[B3PW91] 4H-ZnS (P63mc), -3% uniaxial strain along [1-100], other dimensions held: calculated lowest direct band-gap energy E_dir = 3.611 eV; vs experiment: unstrained ZnS (4H, P63mc): band gap 3.85 eV
[rev-vdW-DF2] W2ReSSe5 (Cm): mean density of states in a window of roughly ±0.2 eV centred on EF = 0.405 states/eV per atom